Simulation summary

PBEsol+SOC predicts that LaLi2Au3 [P4/mmm] has a density of states within about 0.2 eV of the Fermi level of 0.521 states/eV per atom.